Crystal, Case, Functional, EA [eV]
WTe₂, "two-dimensional crystal, uniaxial ΔL/L0 = +1.6% along the in-plane direction orthogonal to a shortest lattice vector", DFT (PBEsol), 3.64